Computed values

* Mo<sub>3</sub>Tc<sub>2</sub> [#166]: r²SCAN+rVV10 density ρ 10.70 g/cm^3, crystal binding energy relative to isolated atoms 6.20 eV atom⁻¹, total density of states (TDOS) at E<sub>F</sub> 0.931 per eV per atom
* ThHf<sub>2</sub>B<sub>6</sub> [#191]: r2SCAN density ρ 10.95 g/cm^3, energy relative to the most stable decomposition products 24 meV per atom, crystal binding energy relative to isolated atoms 7.08 eV atom⁻¹, total density of states (TDOS) at E<sub>F</sub> 0.11 per eV per atom
* Ga3Al2SiSb4 [P1]: r2SCAN density ρ 4.69 g/cm^3, energy relative to the most stable decomposition products 65 meV per atom, crystal binding energy relative to isolated atoms 3.18 eV atom⁻¹, total density of states (TDOS) at E<sub>F</sub> 0.29 per eV per atom
* MgTa3H4 [P2/m]: r2SCAN density ρ 11.40 g/cm^3, energy relative to the most stable decomposition products 112 meV per atom, crystal binding energy relative to isolated atoms 4.48 eV atom⁻¹, total density of states (TDOS) at E<sub>F</sub> 0.22 per eV per atom
* LaH<sub>2</sub>S<sub>2</sub>Cl [#11]: r2SCAN density ρ 3.37 g/cm^3, energy relative to the most stable decomposition products -7 meV per atom, crystal binding energy relative to isolated atoms 4.06 eV atom⁻¹
* LiMnSb [#216]: r2SCAN density ρ 4.53 g/cm^3, energy relative to the most stable decomposition products 37 meV per atom, crystal binding energy relative to isolated atoms 2.91 eV atom⁻¹
* delafossite AgRhO<sub>2</sub> [#166]: r²SCAN+rVV10 density ρ 8.00 g/cm^3, energy relative to the most stable decomposition products 10 meV per atom, crystal binding energy relative to isolated atoms 4.41 eV atom⁻¹
* CrTh<sub>2</sub>N<sub>3</sub> [#71]: r²SCAN+rVV10 density ρ 10.63 g/cm^3, energy relative to the most stable decomposition products -98 meV per atom, crystal binding energy relative to isolated atoms 6.82 eV atom⁻¹, total density of states (TDOS) at E<sub>F</sub> 0.12 per eV per atom; vs measured: density = 10.623 g/cm³ (U2CrN3 type, X-ray density)
* PtGa<sub>6</sub>Si<sub>2</sub>O<sub>9</sub> [#225]: r2SCAN density ρ 6.52 g/cm^3, energy relative to the most stable decomposition products 118 meV per atom, crystal binding energy relative to isolated atoms 5.16 eV atom⁻¹
* KVBr<sub>6</sub> [#82]: r²SCAN+rVV10 density ρ 3.82 g/cm^3, energy relative to the most stable decomposition products 69 meV per atom, crystal binding energy relative to isolated atoms 2.87 eV atom⁻¹
* shannonite (Pb<sub>2</sub>O(CO<sub>3</sub>)): r2SCAN density ρ 7.23 g/cm^3, energy relative to the most stable decomposition products -17 meV per atom, crystal binding energy relative to isolated atoms 4.96 eV atom⁻¹
* AgBrF<sub>4</sub> [#140]: r²SCAN+rVV10 density ρ 4.94 g/cm^3, energy relative to the most stable decomposition products 19 meV per atom, crystal binding energy relative to isolated atoms 2.45 eV atom⁻¹